Q: What does HSE06 hybrid DFT give for CsRb3Au4O4 (space group Imm2)?
A: The bulk modulus K is 26 GPa.

Q: What does vdW-DF2 give for a sheet of Sn3TeSe8?
A: The theoretical widest DOS gap near the Fermi level EF is 0.362 eV and the theoretical gap between the highest occupied and lowest unoccupied levels is 0.362 eV.

Task: estimate the WC result for hexagonal W2MoCrN4 (space group P-6m2, #187) (remark: doubtful: it includes the strain energy of another functional's geometry).
Answer: ΔHf -0.68 eV per atom

Q: What does r2SCAN+SOC give for B2 LiTl?
A: The density of states N(E) averaged over approximately EF ± 0.2 eV is 0.287 states/eV per atom and the average vF is 12.17 10⁵ m/s.

Task: estimate the HSE06 hybrid DFT result for a (11-20)-oriented rhombohedral Sn2Ge3Se2Te3 surface (space group R3m, #160) (4.2-Å-thick slab).
Answer: surface energy γ 0.15 J/m^2

Task: estimate the r2SCAN meta-GGA result for a (100)-oriented tetragonal Ir2Zn2B surface (space group P4/mbm, #127) (8.5-Å-thick slab).
Answer: average distance from each atom to its closest neighbor 2.226 angstrom, film thickness measured between the outermost atomic centers 7.478 angstrom and minimum distance between any two atoms 1.995 angstrom

Task: estimate the r2SCAN meta-GGA result for CsKZnSn (space group Amm2).
Answer: lattice constant a 6.765 angstrom, b-axis length 11.58 angstrom and c lattice constant 8.254 angstrom

Q: What does r2SCAN meta-GGA give for a (010)-oriented orthorhombic Cu2V2O7 surface (space group Fdd2, #43) (10.2-Å-thick slab) (remark: not the ground state)?
A: The surface energy γ is 0.52 J/m^2.

Q: What does rev-vdW-DF2 give for a lutetium substitutional on scandium (Lu_Sc) in cubic K2ScRuO6 (space group Fm-3m, #225) (on 1 of 4 sublattice sites) (remark: doubtful: it includes the strain energy of another functional's geometry)?
A: The energy of substitution is 0.12 eV.

Task: estimate the r2SCAN meta-GGA result for neutral interstitial carbon (C_i) in orthorhombic NiCu11Sn4 (space group Pmm2, #25) (32-atom supercell).
Answer: density of states N(E) averaged over approximately EF ± 0.4 eV 0.261 states/eV per atom

Task: estimate the PET-OMAD-S (machine-learned potential) result for orthorhombic La2PTe (space group Pmmn, #59).
Answer: bulk modulus K 63 GPa

Task: estimate the MACE-MPA-0 (machine-learned potential) result for tetragonal MnNi3Sn8 (space group P422, #89).
Answer: GH 32.14 GPa, E_Hill 84.41 GPa, maximum phonon frequency at Γ (simulation cell) 167.5 cm^-1, ΔE_mix vs. I4/mcm NiSn2 and I4/mcm MnSn2 15.51 meV/atom, Poisson's ratio (Voigt–Reuss–Hill average) 0.313 and vL (polycrystal) 3.778 km/s

Task: estimate the rVV10 result for a sheet of trigonal SbTeBr (space group P3m1, #156) (1-layer slab) (remark: doubtful).
Answer: ionization energy 6.48 eV

Task: estimate the r2SCAN+SOC result for a silver substitutional on gold (Ag_Au) (next to 6 Au and 4 Pt) in monoclinic CaPt4Au8 (space group C2/m, #12) (on 1 of 16 sublattice sites).
Answer: density of states N(E) averaged over approximately EF ± 0.4 eV 0.453 states/eV per atom

Task: estimate the DFT (PBEsol) result for a cobalt substitutional on iridium (Co_Ir) (next to 8 Fe and 4 Ni) in monoclinic Fe4Ir3Ni (space group C2/m, #12) (on 1 of 12 sublattice sites) (remark: not the ground state).
Answer: lattice constant a 5.197 angstrom, b-axis length 5.194 angstrom, c lattice constant 7.574 angstrom, average nearest-neighbor distance at the 12-coordinate dopant site 2.527 angstrom and change in cell volume per atom -0.968 %

Q: What does DFT (PBEsol) give for a cadmium substitutional on gallium (Cd_Ga) in orthorhombic Gd3GaO (space group C222, #21) (on 1 of 6 sublattice sites)?
A: The density of states N(E) averaged over approximately EF ± 0.4 eV is 1.072 states/eV per atom, the total spin moment per cell is 0.026 μ_B and the maximum spin magnetic moment on a single atom is 6.913 μ_B.